Computed values

[r2SCAN] TiFe in Pm-3m, dilute Na solute: heat of solution of sodium on the titanium sublattice = 3.83 eV, E_sol(Na_Ti) at the solubility limit = 3.83 eV, misfit volume of substitutional sodium on the titanium sublattice = 2.0 Å3, Na_Ti–vacancy binding energy = 0.09 eV